Q: What does HSE06 ΔSCF on r2SCAN geometries give for an O atom (of a hydroxyl; neighbours Zn at 1.98 Å (which has 4 O), In at 2.15 Å (5 O), In at 2.31 Å (4 O); H at 0.967 Å; 0.97 Å from the defect) at interstitial H (charge -1; as a hydroxyl; nearest metals Zn at 2.5 Å, In at 2.7 Å, In at 2.7 Å, Zn at 3.1 Å and In at 3.3 Å) in a-InGaZnO4 at a low density of 5.24 g/cm³ (remark: a learned potential made the glass; it may ionize in a larger cell; metals trap two of the electrons, and in HSE06 such forms are almost never as stable as charge +1; includes a lasting rearrangement of the glass; without the cell's charged background, about 0.2 eV higher per unit of positive charge)?
A: The O 1s core-level shift (CLS) from the mean O binding energy in the pristine film is 1.06 eV.

Task: estimate the r2SCAN ΔSCF result for an O atom (of a hydroxyl; neighbours Ga at 1.88 Å (which has 4 O), In at 2.14 Å (6 O); H at 0.973 Å; 0.97 Å from the defect) at interstitial H (charge +1; as a hydroxyl; nearest metals Ga at 2.4 Å, Ga at 2.6 Å, In at 2.7 Å, Ga at 2.9 Å and Ga at 3.6 Å) in amorphous In-Ga oxide (In:Ga = 1:5) (remark: a learned potential made the glass; without the cell's charged background, about 0.2 eV higher per unit of positive charge).
Answer: O 1s core-level shift (CLS) from the mean O binding energy in the pristine film 1.59 eV

Task: estimate the HSE06 ΔSCF on r2SCAN geometries result for an O atom (neighbours Ga at 1.89 Å (which has 4 O), Zn at 1.97 Å (4 O), Zn at 2.06 Å (4 O), In at 2.15 Å (5 O)) in non-crystalline In–Ga–Zn oxide with [In]:[Ga]:[Zn] = 1:2:1 (non-defective cell, melt-quench realization 2) (remark: not checked against measurements; a learned potential made the glass).
Answer: O 1s core-level shift (CLS) from the mean O binding energy in the pristine film 0.65 eV

Q: What does r2SCAN ΔSCF give for an O atom (bonded to 1 Al at 1.80 Å and 2 W at 2.04 to 2.05 Å; 1.7 Å into the amorphous Al2O3 from the electrode's outer plane) in a stack of amorphous Al2O3 between W(110) electrodes with 6.2 more O per nm² (remark: atoms' shifts narrowly missed their lab check; one small model of the interface; the stack has a lower, rebuilt form; the shift's zero is unsure by a few tenths of an eV)?
A: The O 1s CLS vs. mean BE in a-Al2O3 at 3–5.5 Å from the metal is -1.35 eV.

Q: What does r2SCAN ΔSCF on r2SCAN+rVV10 geometries give for an O atom (in C5MoO5; bonded to C; O-C 1.15 Å) of the adsorbed product of the step Mo(CO)6 → Mo(CO)5* + CO on surface-hydroxylated m-HfO2(-111) (2.3 OH_t and 2.3 OH_br per nm²) (surface coverage 0.76 nm⁻²) (remark: not checked against measurements; the product may have lower forms)?
A: The core-level O 1s binding-energy shift (relative to O bonded to C in gaseous hexacarbonylmolybdenum) is -2.00 eV, the initial-state part of the O 1s shift (relative to O bonded to C in gaseous hexacarbonylmolybdenum) is -1.04 eV and the final-state (screening) part of the O 1s shift (relative to O bonded to C in gaseous hexacarbonylmolybdenum) is -0.96 eV.

Task: estimate the LAK ΔSCF on r2SCAN geometries result for an O atom (neighbours Ga at 1.86 Å (which has 5 O), Ga at 2.05 Å (5 O), In at 2.13 Å (5 O); 1.92 Å from the defect) at an O vacancy (charge +2; the missing O was bonded to 3 Ga; nearest metals Ga at 1.8 Å, Ga at 2.1 Å, Ga at 2.3 Å, In at 2.8 Å and Ga at 3.3 Å) in non-crystalline In–Ga–Zn oxide with [In]:[Ga]:[Zn] = 1:4:1 (remark: not checked against measurements; a learned potential made the glass; includes a lasting rearrangement of the glass; without the cell's charged background, about 0.2 eV higher per unit of positive charge).
Answer: O 1s core-level shift (CLS) from the mean O binding energy in the pristine film -0.13 eV

Q: What does HSE06 ΔSCF on r2SCAN geometries give for a Sb-for-Ga substitution (Sb_Ga) in monoclinic Ga2O3 (charge 0, on the Ga site with 6 O at 1.94 to 2.07 Å, atom: O with 3 Ga at 1.85 to 1.96 Å, 3.3 Å from the defect) (remark: such values missed their lab check)?
A: The O 1s BE shift referenced to the same crystallographic site in the pristine host is 0.17 eV and the O 1s core-level binding energy shift relative to the average over O sites in the perfect crystal is 0.30 eV.

Q: What does PBEsol ΔSCF on HSE06 geometries give for an O atom (bonded to 2 Ge at 1.83 to 1.84 Å and 1 Hf at 2.17 Å; 0.4 Å into the Ge from the interface) in a stack of Ge(001)–HfO2 interface (remark: atoms' shifts narrowly missed their lab check; one small model of the interface; includes this model's interface dipole)?
A: The ΔE_B(O 1s) referenced to the average line position inside the a-HfO2 layer is 1.00 eV, the initial-state contribution to the O 1s core-level shift relative to the mean line inside the amorphous HfO2 is 1.35 eV and the electronic relaxation contribution to the O 1s BE shift from the average over interior oxygen atoms of the amorphous HfO2 is -0.35 eV.

Q: What does HSE06 ΔSCF on r2SCAN+rVV10 geometries give for an O atom (bonded to C and Al, and to Si of the surface) of intact adsorbed AlMe2(OiPr) on dehydrated a-SiO2 surface carrying free OH groups (1.4 per nm²) alongside strained, exposed Si atoms (surface coverage 0.69 nm⁻²) (remark: not checked against measurements; one small patch, and a learned potential made the glass; the surface is metastable, as it has a lower form; at best metastable, as a reacted form is lower)?
A: The O 1s binding energy shift relative to O bonded to C and Al in gas-phase AlMe2(OiPr) is 2.10 eV.

Q: What does LAK ΔSCF on r2SCAN geometries give for an O atom (neighbours Zn at 1.90 Å (which has 4 O), Zn at 1.91 Å (5 O), In at 2.01 Å (4 O); 1.8 Å from the defect) at an O vacancy holding one H (charge -1; as H on metal; the missing O was bonded to 2 In and 2 Zn; nearest metals Ga at 1.6 Å, In at 1.6 Å, Zn at 2.1 Å, Ga at 3.2 Å and Zn at 3.4 Å) in non-crystalline In–Ga–Zn oxide with [In]:[Ga]:[Zn] = 3:1:1 (remark: not checked against measurements; a learned potential made the glass; it may ionize in a larger cell; metals trap two of the electrons, and in HSE06 such forms are almost never as stable as charge +1; without the cell's charged background, about 0.2 eV higher per unit of positive charge)?
A: The O 1s core-level shift (CLS) from the mean O binding energy in the pristine film is -1.41 eV.

Task: estimate the HSE06 ΔSCF on r2SCAN geometries result for an O atom (neighbours Ga at 1.87 Å (which has 4 O), Ga at 1.89 Å (6 O), In at 2.11 Å (5 O); 2.99 Å from the defect) at an O vacancy holding one H (charge -1; as H on metal; the missing O was bonded to 2 Ga and 1 Zn; nearest metals Zn at 1.9 Å, Ga at 2.0 Å, Ga at 2.7 Å, Ga at 3.2 Å and In at 3.4 Å) in amorphous In-Ga-Zn oxide (In:Ga:Zn = 1:3:2) (remark: not checked against measurements; a learned potential made the glass; metals trap two of the electrons, and in HSE06 such forms are almost never as stable as charge +1; without the cell's charged background, about 0.2 eV higher per unit of positive charge).
Answer: O 1s core-level shift (CLS) from the mean O binding energy in the pristine film -0.14 eV

Task: estimate the LAK ΔSCF on r2SCAN geometries result for an O atom (neighbours Zn at 1.92 Å (which has 4 O), In at 2.02 Å (4 O), In at 2.05 Å (5 O); 2.64 Å from the defect) at an O vacancy holding one H (charge +1; as H on metal; the missing O was bonded to 3 In and 1 Zn; nearest metals Zn at 2.1 Å, In at 2.1 Å, In at 2.6 Å, In at 3.1 Å and In at 3.2 Å) in amorphous In-Zn oxide (In:Zn = 1:2) (remark: not checked against measurements; a learned potential made the glass; without the cell's charged background, about 0.2 eV higher per unit of positive charge).
Answer: O 1s core-level shift (CLS) from the mean O binding energy in the pristine film -0.09 eV

Q: What does r2SCAN ΔSCF on HSE06 geometries give for an O atom (bonded to 2 Si at 1.63 to 1.65 Å with an angle of 141°; 4.1 Å from the defect's centre; 0.8 Å into the amorphous SiO2 from the interface) at a Si dangling bond (backed by three Si, a centre of the Pb family) (charge +1; 1.3 Å into the Si from the interface) in a stack of Si(111)–SiO2 interface (remark: atoms' shifts narrowly missed their lab check; one small model of the interface; a final state kept from drawing electrons into an empty level)?
A: The O 1s chemical shift relative to the same atom in the absence of the defect is 0.32 eV.

Q: What does HSE06 ΔSCF give for an O atom (bonded to 2 Si at 1.65 to 1.66 Å with an angle of 134°; 3.3 Å from the defect's centre; 1.3 Å into the amorphous SiO2 from the Si/SiO2 interface at the channel's upper face) at a Si dangling bond (backed by three Si) (charge +1; 1.0 Å into the Si from the Si/SiO2 interface at the channel's upper face) in a stack of La-doped HfO2/SiO2/Si(001) (remark: atoms' shifts narrowly missed their lab check; one small model of the interface)?
A: The O 1s chemical shift relative to the same atom in the absence of the defect is 0.20 eV.

Task: estimate the r2SCAN ΔSCF result for an O atom (neighbours Zn at 1.92 Å (which has 4 O), Zn at 2.02 Å (4 O), Zn at 2.07 Å (4 O), In at 2.16 Å (5 O)) in In-Zn-O in the amorphous phase (In:Zn at. ratio 1:1) (non-defective cell, melt-quench realization 1) (remark: not checked against measurements; a learned potential made the glass).
Answer: O 1s core-level shift (CLS) from the mean O binding energy in the pristine film 0.41 eV

Task: estimate the r2SCAN ΔSCF on HSE06 geometries result for an O atom (bonded to 2 Si at 1.62 to 1.64 Å with an angle of 132°; 3.1 Å from the defect's centre; 2.9 Å into the amorphous SiO2 from the interface) at an O vacancy (charge 0; 0.2 Å into the Si0.75Ge0.25 from the interface) in a stack of SiO2/Si0.75Ge0.25(001) strained to Si (remark: atoms' shifts narrowly missed their lab check; one small model of the interface; the alloy is an ordered stand-in).
Answer: O 1s chemical shift from the average binding energy in the bulk-like region of the amorphous SiO2 in the absence of the defect -0.17 eV